According to DFT (PBEsol), Ti substituting for Sb (3-fold site) in a sheet of Sb2S3 (1 in 12) has a workfunction of 4.83 eV.
At the PBE+D3 level, Ag substituting for Sn (site 2 of 2) in a sheet of CdSn3O4 (8.33% Ag) (remark: doubtful) shows a workfunction of 4.94 eV.
According to DFT (PBE), the (10-10) surface of MoRuP (space group P-62m) (21.0 Å film) has a workfunction of 4.07 eV.
At the DFT (PBEsol) level, a (001) thin film of ZnPt (thickness of about 7 Å, with substitution of the outermost Pt by Hg) shows a workfunction of 4.48 eV.
At the DFT-LDA level, the (001) face of Ca2CuO3 (dicalcium cuprate) (space group Immm) (18.1 Å thick film) shows a workfunction of 2.73 eV.
At the DFT (PBEsol) level, a rock salt cadmium(II) oxide(110) slab (5.1 Å thick film) shows a workfunction of 4.88 eV.
According to DFT (PBE), P on the Se site (P_Se) in a sheet of HfSeTe (with 25% phosphorus and +2.4% equibiaxial strain in the sheet plane) has a workfunction of 5.59 eV.
According to DFT (PBE), an YHfCoNi(010) slab (space group Pmc2_1) (10.3 Å thick film) has a workfunction of 3.03 eV.
According to DFT (PBEsol), an O3-LiMoO2(11-20) slab (6.9 Å thick film) has a workfunction of 3.54 eV.
According to revPBE, a MnVN2(11-20) slab (space group R-3m) (7.2 Å thick film) has a workfunction of 3.77 eV.
According to DFT (r2SCAN), a Sc2Al(10-10) slab (space group P6_3/mmc) (4.2 Å thick film) has a workfunction of 3.46 eV.
According to DFT (PBEsol), a cubic scandium mononitride(001) slab (8.9 Å thick film) has a workfunction of 3.56 eV.